Calculated properties

| crystal | space group | theory | ΔHf [eV/atom] |
|---|---|---|---|
| Hf2ZrCuN | P4/mmm | DFT (PBEsol) | -0.76 |
| CaPtSn2Si | I4mm | DFT (PBEsol) | -0.58 |